InNbO3 (R-3) was studied in r²SCAN+rVV10, where its lattice parameter a equals 5.273 angstrom, its lattice parameter c equals 20.94 angstrom, its ρ equals 5.053 g/cm^3, its nearest-neighbor distance averaged over all atoms equals 2.016 angstrom and its average interlayer spacing equals 6.979 angstrom.
Within r2SCAN, Ge substituting for C in Zr4CN3 (P4/mmm) (1 in 4) is found to have a lattice parameter a of 3.302 angstrom, a lattice parameter c of 9.361 angstrom, a mean dopant-site bond length (CN = 6) of 2.480 angstrom and a volume change per atom of 3.587 %.
Within PBEsol, Mn at the Fe position (MnFe) in FeRhNi6 (P4/mmm) (1 in 4) is found to have a lattice parameter a of 5.009 angstrom, a lattice parameter c of 3.518 angstrom, a mean dopant-site bond length (CN = 12) of 2.499 angstrom and a volume change per atom of 0.289 %.
Within r2SCAN, Sr at the La position (SrLa) in LaZnAl2Si (I4mm) (1 in 9) is found to have a lattice parameter a of 4.265 angstrom, a lattice parameter c of 10.70 angstrom, a mean dopant-site bond length (CN = 16) of 3.352 angstrom and a volume change per atom of 0.305 %.
Cd substituting for As in Sb2AsS2 (C2/m) (1 in 6) was studied in r²SCAN+D3(BJ), where its lattice parameter a equals 11.06 angstrom, its cell length b equals 3.940 angstrom, its lattice parameter c equals 12.31 angstrom, its mean dopant-site bond length (CN = 3) equals 2.825 angstrom and its volume change per atom equals 0.290 %.
Ag2HgSnS3Se (Cm) was studied in r2SCAN, where its lattice parameter a equals 8.291 angstrom, its cell length b equals 8.167 angstrom and its lattice parameter c equals 7.297 angstrom.
Cr at the vanadium position (Cr_V) in TaVSi2As2 (P4mm) (1 in 4) was studied in PBEsol, where its lattice parameter a equals 3.425 angstrom, its lattice parameter c equals 7.596 angstrom, its mean dopant-site bond length (CN = 9) equals 2.562 angstrom and its volume change per atom equals -0.442 %.
Within r2SCAN, Sc substituting for Hf in HfTa3C2 (P-3m1) (1 in 6) is found to have a lattice parameter a of 6.294 angstrom, a lattice parameter c of 5.027 angstrom, a mean dopant-site bond length (CN = 3) of 2.293 angstrom and a volume change per atom of 0.027 %.
Within PBEsol, Sn at the Ta position (SnTa) in Ta2Fe3Ni (R-3m) (1 in 8) is found to have a lattice parameter a of 4.708 angstrom, a lattice parameter c of 11.81 angstrom, a mean dopant-site bond length (CN = 16) of 2.837 angstrom and a volume change per atom of 0.877 %.
Within r2SCAN, vanadium at the Al position in 2H delafossite silver aluminum oxide (1 in 8) is found to have a lattice parameter a of 2.902 angstrom, a mean dopant-site bond length (CN = 6) of 1.997 angstrom and a volume change per atom of 1.585 %.
Within r2SCAN, MnRu3Ga2 (P2/m) is found to have a lattice parameter a of 4.226 angstrom, a cell length b of 3.016 angstrom, a lattice parameter c of 6.662 angstrom, a ρ of 10.26 g/cm^3, a nearest-neighbor distance averaged over all atoms of 2.571 angstrom and a Ru–neighbour distance averaged over the 8 closest atoms of 2.593 angstrom.
Within r2SCAN, Sr2CaPbSe4 (P2/m) is found to have a lattice parameter a of 7.547 angstrom, a cell length b of 4.365 angstrom and a lattice parameter c of 7.585 angstrom.
As at the Se position (AsSe) (next to 4 In) in CaMnIn4Se8 (R3m) (1 in 16) was studied in r2SCAN, where its lattice parameter a equals 8.152 angstrom, its lattice parameter c equals 19.75 angstrom, its mean dopant-site bond length (CN = 4) equals 2.683 angstrom and its volume change per atom equals -0.492 %.
Within r2SCAN, Ga substituting for Hg in Ag3Hg (Pm-3m) (1 in 8) is found to have a lattice parameter a of 4.174 angstrom, a mean dopant-site bond length (CN = 12) of 2.902 angstrom and a volume change per atom of -0.767 %.
Bi substituting for Mg (site 2 of 2) in Mg2ZnS3 (Cc) (1 in 12) was studied in HSE06, where its lattice parameter a equals 6.874 angstrom, its cell length b equals 11.97 angstrom, its lattice parameter c equals 6.897 angstrom, its mean dopant-site bond length (CN = 4) equals 2.808 angstrom and its volume change per atom equals 2.378 %.
Co at the Cu position (CoCu) in ZrCuSiP (P4/nmm) (1 in 8) was studied in r2SCAN, where its lattice parameter a equals 3.578 angstrom, its lattice parameter c equals 9.433 angstrom, its mean dopant-site bond length (CN = 8) equals 2.431 angstrom and its volume change per atom equals -0.787 %.
Pb at the Mo position (PbMo) (15-fold site) in Mo4Ni3 (Cmmm) (1 in 16) was studied in r2SCAN, where its lattice parameter a equals 4.762 angstrom, its cell length b equals 8.227 angstrom, its lattice parameter c equals 4.823 angstrom, its mean dopant-site bond length (CN = 15) equals 2.913 angstrom and its volume change per atom equals 1.730 %.
Within r2SCAN, Hf2Se3 (P21/m) is found to have a lattice parameter a of 6.721 angstrom, a cell length b of 3.765 angstrom, a lattice parameter c of 9.444 angstrom, a ρ of 8.496 g/cm^3, a nearest-neighbor distance averaged over all atoms of 2.666 angstrom and a β (conventional cell) of 103.7 degrees.
Within PBEsol, V8AlGe2 (C2/m) is found to have a lattice parameter a of 12.38 angstrom, a cell length b of 4.219 angstrom, a lattice parameter c of 6.437 angstrom, a ρ of 6.569 g/cm^3, a nearest-neighbor distance averaged over all atoms of 2.477 angstrom and a β (conventional cell) of 119.4 degrees.
ZrNb2P (Cmcm) was studied in r2SCAN, where its lattice parameter a equals 3.538 angstrom, its cell length b equals 9.981 angstrom and its lattice parameter c equals 8.022 angstrom.
As at the N position (AsN) (site 3 of 3) in Hf3ZrN3 (R3m) (1 in 12) was studied in r2SCAN, where its lattice parameter a equals 3.259 angstrom, its lattice parameter c equals 32.03 angstrom, its mean dopant-site bond length (CN = 6) equals 2.509 angstrom and its volume change per atom equals 4.707 %.
Sb at the P position (SbP) in CaNi4AsP2 (P4/mmm) (1 in 8) was studied in r2SCAN, where its lattice parameter a equals 3.941 angstrom, its lattice parameter c equals 7.318 angstrom, its mean dopant-site bond length (CN = 5) equals 2.582 angstrom and its volume change per atom equals 3.061 %.
Cu at the Ta position (CuTa) in B-tantala (C2/c) (1 in 12) was studied in r2SCAN, where its lattice parameter a equals 12.77 angstrom, its cell length b equals 4.845 angstrom, its lattice parameter c equals 5.485 angstrom, its mean dopant-site bond length (CN = 6) equals 1.925 angstrom and its volume change per atom equals -1.788 %.
Within r2SCAN, Cl at the F position (ClF) (next to 1 Mn and 1 Ti) in Ti2MnF9 (P-3m1) (1 in 27) is found to have a lattice parameter a of 5.477 angstrom, a lattice parameter c of 7.026 angstrom, a mean dopant-site bond length (CN = 2) of 2.386 angstrom and a volume change per atom of -1.672 %.